Simulation summary

PBE predicts that HfV2TaN4 (P3m1) has a volume per atom of 10 Å3/atom. PBE gives MnFe4Pd2Ni3 (P4mm) a volume per atom of 13 Å3/atom.